DFT results

formula	system	functional	remark	isotropic ²⁵Mg hyperfine coupling a [MHz]	axial ²⁵Mg hyperfine coupling b (A∥ = a + 2b) [MHz]
rock-salt MgO	complex of Na incorporated on the Mg sublattice and a missing Mg atom (NaMg–VMg), charge 0, spin 3/2, about Cs symmetry, nucleus: Mg with 6 O at 2.00 to 2.22 Å, 4.7 Å from the atom with the most spin	HSE06 hybrid DFT	the isotropic part lacks core polarization	1.94	-0.28